Q: What does transition-state theory with Eckart tunneling on ωB97M-V//ωB97X-D3(BJ) give for the ligand-exchange pathway from Ta(CH$_3$O)$_2$(CH$_3$)$_3$ + Al(CH$_3$)$_3$ to Ta(CH$_3$O)(CH$_3$)$_4$ + Al(CH$_3$O)(CH$_3$)$_2$ in the gas phase (remark: not checked against measurements)?
A: The log10 of the reaction probability per collision (100 °C, high-pressure limit) is -7.7, the log10 of the reaction probability per collision (200 °C, high-pressure limit) is -6.8, the log10 of the reaction probability per collision (300 °C, high-pressure limit) is -6.5 and the log10 of the reaction probability per collision (400 °C, high-pressure limit) is -6.2.

Q: What does HSE give for the O interstitial at the SiO$_2$/Si$_{0.75}$Ge$_{0.25}$(110) interface (Si$_{0.75}$Ge$_{0.25}$ strained to Si) (3.3 Å into the amorphous SiO2 from interface 1, bonded to 2 Si at charge 0, bonded to 2 Si at charge -2, Fermi level at the VBM of Si0.75Ge0.25, against O2 molecules) (remark: one site in one model; its rebonding leaves an atom further out short of a bond; not checked against measurements)?
A: The formation energy (charge -1) is -1.81 eV.

Q: What does transition-state theory on rev-vdW-DF2//r2SCAN+rVV10 give for the etch step CH2F2(g) → CH2F (on 1 O and 1 Zr) + F (on 2 Zr), with the surface's Zr-O parted (CH2F2 breaking its C-F bond) on clean m-ZrO$_2$(001) (1.07 nm² cell) (remark: not checked against measurements; the surface is metastable, as it has a lower form)?
A: The log10 of the rate of crossing the barrier in s⁻¹ (from the gas at 1 Torr, per free site, 25 °C) is -6.6, the log10 of the rate of crossing the barrier in s⁻¹ (from the gas at 1 Torr, per free site, 250 °C) is -3.2, the log10 of the rate of crossing the barrier in s⁻¹ (from the gas at 1 Torr, per free site, 600 °C) is -1.1, the log10 of the rate constant of crossing the barrier in s⁻¹ (from the adsorbed state, 25 °C) is -4.5, the log10 of the rate constant of crossing the barrier in s⁻¹ (from the adsorbed state, 250 °C) is 2.8 and the log10 of the rate constant of crossing the barrier in s⁻¹ (from the adsorbed state, 600 °C) is 6.7.

Q: What does r2SCAN molecular dynamics give for one impact of a neutral 25 eV Ar atom on F-exchanged α-quartz SiO$_2$(0001) (9.7 geminal silanols per nm², 9.7 OH→F exchanges per nm²) (incident along the normal, on a line that passes 1.19 Å from F 1.3 Å above the top and 1.39 Å from Si at the top, slab at 0 K, depths below the host's highest atom, negative above it) (remark: one trajectory, not a mean)?
A: The distance from the projectile to its nearest atom (at 1.2 fs) is 3.25 Å, the distance from the projectile to its nearest atom (at 7.1 fs) is 2.65 Å, the distance from the projectile to its nearest atom (at 13.1 fs) is 2.11 Å, the distance from the projectile to its nearest atom (at 19.3 fs) is 1.75 Å, the distance from the projectile to its nearest atom (at 20.7 fs) is 1.74 Å and the distance from the projectile to its nearest atom (at 26.5 fs) is 1.97 Å.

Task: estimate the HSE06 on r2SCAN geometries result for a Ga atom (bonded to 4 O; 3.17 Å from the defect) at an O vacancy (charge +2; the missing O was bonded to 3 In and 1 Ga; nearest metals In at 2.4 Å, In at 2.5 Å, Ga at 2.7 Å, In at 2.7 Å and Ga at 3.2 Å) in amorphous In-Ga oxide (In:Ga = 1:1) (remark: such values missed their lab check; a learned potential made the glass; the structure isn't a minimum in HSE06).
Answer: quadrupole coupling C_Q of ⁷¹Ga 10.6 MHz

Q: What does harmonic transition-state theory on RPBE//rev-vdW-DF2 give for the N$_2$H$_4$* → NH$_2$NH* + H* step on the (0001) facet of Ru precovered with 1.3 hfac per nm² (1.59 nm² cell, hfac: hexafluoroacetylacetonate) (remark: any barrier to entering the layer is left out)?
A: The log10 of the reaction probability per collision from the gas (300 °C, if the layer doesn't block it) is -1.5.

Q: What does GGA-PBEsol give for the band of the antisymmetric La-F stretch of F bonded to three La (mixed with the antisymmetric La-F stretch of F bonded to four La; La-F stretch of F bonded to three La; 4 modes per cell) on fluorinated hexagonal La2O3(0001), with 15.0 F per nm² (1.2 nm² cell) (remark: not checked against measurements; one of several forms of this termination; less sure, as it couples to atoms that were held; rough, from few k-points)?
A: The infrared intensity (per cell, summed over both in-plane directions) is 470 km/mol.

Q: What does PBE0-D3(BJ)/SMD//B3LYP-D4 give for the aqueous oxidation of the Al-As bond of AlCl2(H2O)-AsH2 (a cluster model of AlAs) by H2O2 (3 further explicit waters, etchant at 1 mol/L, multistep oxidation) (remark: this method missed its lab check; includes the metal's uptake of water; the metal may hold too few waters)?
A: The Gibbs energy of the reactant complex relative to the separated reactants (25 °C) is -7.4 kJ/mol, the Gibbs energy of the first transition state relative to the separated reactants (H transfer, 25 °C) is 24.7 kJ/mol, the Gibbs energy of the first intermediate relative to the separated reactants (with the bond whole and no new group other than water on the metal, 25 °C) is -42.4 kJ/mol, the Gibbs energy of the second transition state relative to the separated reactants (Al-O forms, 25 °C) is -7.7 kJ/mol, the Gibbs energy of the second intermediate relative to the separated reactants (with the bond whole and a new group other than water on the metal, 25 °C) is -28.6 kJ/mol and the Gibbs energy of the third transition state relative to the separated reactants (2 H transfers, 25 °C) is -5.7 kJ/mol.

Task: estimate the ωB97M-V with measured sublimation enthalpies and rev-vdW-DF2's formation energy of the solid result for the reaction 2 CoCp(CO)2(g) + 1/2 Si2Cl6(g) + 5/2 H2(g) → Co2Si(s) + 2 CpH(g) + 4 CO(g) + 3 HCl(g) (remark: this method missed its lab check).
Answer: reaction enthalpy at 298 K 0.58 eV

Q: What does HSE06 on r2SCAN geometries give for an O atom (bonded to 3 Ga; 3.12 Å from the defect) at an O vacancy (charge +2; the missing O was bonded to 3 Ga; nearest metals Ga at 1.5 Å, Ga at 2.0 Å, Ga at 2.8 Å, Ga at 3.0 Å and Ga at 3.4 Å) in Ga-Zn-O in the amorphous phase (Ga:Zn at. ratio 5:1) (remark: such values missed their lab check; a learned potential made the glass)?
A: The quadrupole coupling C_Q of ¹⁷O is 6.14 MHz.

Q: What does rev-vdW-DF2 give for Si(CH$_3$)(CHCH$_2$)* dissociating to SiCHCH$_2$* + CH$_3$* on Al/Cu-terminated θ-CuAl$_2$ (101)?
A: The Si-C distance in the transition state (breaking bond) is 2.40 Å, the magnitude of the transition state's imaginary frequency (rigid slab) is 307 cm-1, the net Bader charge on the adsorbate in the transition state is -2.37 e and the zero-point correction to the forward barrier is -0.05 eV.

Q: What does r2SCAN+rVV10 give for CF2 adsorbed on hydroxylated α-Al2O3(0001), with 5.1 terminal OH and 5.1 bridging OH per nm² (coverage 0.73 per nm², intact) (remark: at best metastable, as a reacted form is lower in r2SCAN+rVV10; a bond of the surface opens)?
A: The deformation energy of the surface is 3.08 eV, the deformation energy of the adsorbate is 0.43 eV, the interaction energy of the deformed adsorbate and surface is -4.71 eV, the nonlocal dispersion term of the adsorption energy is -0.26 eV, the zero-point energy change on adsorption is 0.11 eV and the highest harmonic wavenumber of the adsorbate is 1192 cm-1.

Task: estimate the B3LYP-D4/C-PCM result for the TS of Al-O bond scission in AlF$_2$(H$_2$O)-OAl(OH)$_2$(H$_2$O) (Al$_2$O$_3$ cluster model) via acid hydrolysis by H$_3$O⁺ in aqueous solution (3 further explicit waters, etchant at 1 mol/L, hydrolysis; at this point: Al-O breaks).
Answer: magnitude of the imaginary frequency 38 cm-1

Task: estimate the DD-PBE0 on HSE06 geometries result for Hf on Si's site next to O on N's site in beta-Si3N4 (P63/m) (charge 0, spin 1/2, on the N site with 3 Si at a mean 1.73 Å, about Cs symmetry) (remark: this charge is never the stable one).
Answer: net spin on all the Hf atoms 0.47 electrons, net spin on all the N atoms 0.26 electrons, net spin on all the O atoms 0.03 electrons and net spin on all the Si atoms 0.24 electrons

Q: What does PBE0-D3(BJ)//ωB97X-D3(BJ) give for the gas-phase ligand exchange Mo(CH3)2F4 + Al(CH3)3 → Mo(CH3)3F3 + Al(CH3)2F (remark: not checked against measurements)?
A: The reaction enthalpy at 298 K is -66.3 kJ/mol.

Q: What does HSE06 on r2SCAN+rVV10 geometries give for Ce-alloyed polar Pca2₁ Hf$_{0.5}$Zr$_{0.5}$O$_2$ with Ce on 6.25% of cation sites ((001) film at +3% biaxial strain, one quasi-random Hf15Zr15Ce2O64 cell, uniform polarization reversal with oxygen crossing the cation planes, through Pbcm) (remark: not checked against measurements)?
A: The switching barrier is 204.0 meV per formula unit.

Task: estimate the r2SCAN ΔSCF on HSE06 geometries result for a Zr atom (bonded to 6 O at 2.01 to 2.34 Å; 2.2 Å from the defect's centre; 3.1 Å into the amorphous Hf0.5Zr0.5O2 from the SiO2/Hf0.5Zr0.5O2 interface nearest the channel's lower face) at an O vacancy (charge 0; 0.9 Å into the amorphous Hf0.5Zr0.5O2 from the SiO2/Hf0.5Zr0.5O2 interface nearest the channel's lower face) in a stack of Hf$_{0.5}$Zr$_{0.5}$O$_2$/SiO$_2$ bilayer on (001) silicon (remark: atoms' shifts narrowly missed their lab check; one small model of the interface; a final state kept from drawing electrons into an empty level).
Answer: core-level Zr 3d binding-energy shift (relative to the mean line inside the amorphous Hf0.5Zr0.5O2 without the defect) -0.10 eV

Q: What does HSE06 on r2SCAN geometries give for an In atom (bonded to 5 O; 3.29 Å from the defect) at an O vacancy holding one H (charge +1; as H on metal; the missing O was bonded to 2 In, 1 Ga and 1 Zn; nearest metals Zn at 2.0 Å, In at 2.2 Å, In at 2.3 Å, Ga at 2.5 Å and In at 3.3 Å) in amorphous multicomponent oxide with In, Ga and Zn cations in a mole ratio of 1:2:1 (remark: such values missed their lab check, which had only other elements; a learned potential made the glass)?
A: The quadrupole coupling C_Q of ¹¹⁵In is -114 MHz.

Q: What does HSE give for an O vacancy near the interface of HfO2/SiO2 on Si(001) (model 2) (1.0 Å into the amorphous SiO2 from interface 3, the second interface of SiO2 with HfO2, at a site bonded to 2 Si) (remark: one site in one model; a metastable level; not converged with the cell's size; this method missed its lab check)?
A: The transition level above valence band of Si (+2/+1) is 0.33 eV, the transition level below conduction band of Si (+2/+1) is 0.80 eV, the transition level above valence band of amorphous HfO2 (+2/+1) is 3.07 eV, the transition level below conduction band of amorphous HfO2 (+2/+1) is 2.48 eV, the transition level above valence band of amorphous SiO2 (+2/+1) is 3.93 eV and the transition level below conduction band of amorphous SiO2 (+2/+1) is 3.54 eV.

Q: What does harmonic transition-state theory on RPBE//rev-vdW-DF2 give for the reaction Ir(EtCp)(chd)* → Ir(cyclo[C(CHCH3)CHCHCHCH])(chd)* + H* on Ir(111) precovered with 3.7 NH per nm² (1.61 nm² cell, chd: 1,3-cyclohexadiene) (remark: the layer has a lower arrangement that the search missed; the search may have missed a lower arrangement of the layer; any barrier to entering the layer is left out; may be too fast, as any rise to the separated fragments isn't counted)?
A: The log10 of the reaction probability per collision from the gas (300 °C, if the layer doesn't block it) is -22.7.

Task: estimate the rev-vdW-DF2 result for the saddle-point geometry for H migrating into the ferromagnetic Ni(100) surface (1.8 H atoms/nm², between its most stable site up to 2.15 Å deep and that 2.15 to 4.3 Å deep).
Answer: vibrational frequency of H in the fixed host (lower of two modes across the path) 1526 cm⁻¹ and vibrational frequency of H in the fixed host (higher of two modes across the path) 1655 cm⁻¹

Task: estimate the HSE06 on r2SCAN geometries result for hexagonal CSi (P6$_3$mc) (6H polytype, in tension along [2-1-10], other stresses relaxed) (remark: on a coarse k-mesh that may miss the band edges).
Answer: band gap (at r2SCAN's highest stress) 0.00 eV

Task: estimate the r2SCAN molecular dynamics result for a knocked-on boron atom in BN (hexagonal BN structure, bonded to 3 N, 192-atom cell at 0 K, at r2SCAN+rVV10's lattice, kicked about 3° off [-1010], 3° from pointing at a bonded neighbour, on a line that passes 0.1 Å from the N atom 1.4 Å ahead, one trajectory after a recoil of 39.1 eV).
Answer: kinetic energy of the struck atom (at 23.23 fs) 0.58 eV, kinetic energy of the struck atom (at 35.59 fs) 0.47 eV, kinetic energy of the struck atom (at 52.07 fs) 1.14 eV, kinetic energy of the struck atom (at 76.81 fs) 0.19 eV, kinetic energy of the struck atom (at 116.11 fs) 0.23 eV and kinetic energy of the struck atom (at 171.15 fs) 0.05 eV

Task: estimate the harmonic transition-state theory on RPBE//rev-vdW-DF2 result for SiH$_4$* + F* → SiH$_3$* + HF* on the Si-terminated HfSi(210) surface (b < c < a).
Answer: log10 of the forward rate constant in s⁻¹ (200 °C, per site at unit coverages) -4.2, log10 of the forward rate constant in s⁻¹ (300 °C, per site at unit coverages) -1.1, log10 of the forward rate constant in s⁻¹ (400 °C, per site at unit coverages) 1.1 and log10 of the backward rate constant in s⁻¹ (300 °C, per site at unit coverages) 10.7

Task: estimate the optB88-vdW//rev-vdW-DF2 result for TiCpCl3 adsorbed on Si-terminated C54-TiSi2(111) precovered with 8.8 Si per nm² (1.82 nm² cell) (remark: the same calculation in rev-vdW-DF2 missed its lab check on clean surfaces; the search may have missed a lower arrangement of the layer).
Answer: adsorption energy (negative if bound) -0.82 eV

Task: estimate the PBEsol on r2SCAN geometries result for Rh$_\text{i}$ migration in hexagonal C$_2$SiTi$_3$ (P6$_3$/mmc) (remark: not checked against measurements).
Answer: migration barrier (within the (001) plane) 0.39 eV, upper bound on the migration barrier (in all three dimensions) 8.44 eV and solution energy at the highest saddle (against bulk Rh) 0.62 eV

Task: estimate the r2SCAN+rVV10 result for EtSH adsorbed on Cu(100), with half a layer of Cl in fourfold hollows (c(2×2)) (coverage 0.99 per nm², intact).
Answer: net Bader charge on the adsorbate 0.03 e and work function change on adsorption -0.34 eV

Task: estimate the HSE06 on r2SCAN+rVV10 geometries result for Ga-doped tetragonal (P42/nmc) ZrO$_2$ with Ga on 6.25% of cation sites and compensating vacancies on 1.56% of O sites (clamped to the polar phase's (111) plane at +1% biaxial strain, in its own lowest orientation, one quasi-random Zr30Ga2O63 cell) (remark: not checked against measurements).
Answer: highest filled level relative to the polar Pca21 film's (aligned at the anions) -0.15 eV and lowest empty level relative to the polar Pca21 film's (aligned at the anions) 0.27 eV

Q: What does PBEsol ΔSCF on r2SCAN+rVV10 geometries give for a surface Mo atom (bonded to 2 O and 10 Mo, and to C of the adsorbate; 1.1 Å below the adsorbate-free surface's top heavy atom) beside the adsorbed product of the step InMe3 → InMe2* + Me* on Mo(110), with half a layer of O in threefold hollows (2×1) (coverage 0.89 per nm²) (remark: its lab check passed, but had no case like this; the product may have lower forms)?
A: The core-level Mo 3d5/2 binding energy (from the Fermi level, calibrated to one measured line) is 228.31 eV and the core-level Mo 3d5/2 binding-energy shift (relative to the substrate's own line) is 0.42 eV.

Q: What does RPBE//rev-vdW-DF2 give for the reaction H2* → 2 H* on Al-terminated Al3Ta(110) precovered with 3.6 N(CH3)2 per nm² (1.4 nm² cell) (remark: not checked against measurements)?
A: The reaction energy (each species adsorbed separately) is -0.33 eV.

Q: What does RPBE//rev-vdW-DF2 give for Rh(cyclo[CCHCHCHCH]) adsorbed on Al/Rh-terminated RhAl(110) precovered with 3.0 Cl per nm² (1.01 nm² cell) (remark: the same calculation in rev-vdW-DF2 missed its lab check on clean surfaces)?
A: The formation energy (against Rh(s), CH4(g) and H2(g)) is 7.55 eV.

Q: What does r2SCAN ΔSCF on r2SCAN+rVV10 geometries give for a C atom (bonded to 3 H and In; C-In 2.14 Å) of intact adsorbed InMe3 on AlN(0001), with three F for every four top Al atoms (coverage 1.00 per nm²) (remark: not checked against measurements; the slab has an unscreened polarization field; partly dissociated, with a bond stretched by over 18%; at best metastable, as a reacted form is lower; a bond of the surface opens)?
A: The core-level C 1s binding-energy shift (relative to C bonded to 3 H and In in gaseous InMe3) is 1.45 eV, the initial-state part of the C 1s shift (relative to C bonded to 3 H and In in gaseous InMe3) is 2.83 eV and the final-state (screening) part of the C 1s shift (relative to C bonded to 3 H and In in gaseous InMe3) is -1.38 eV.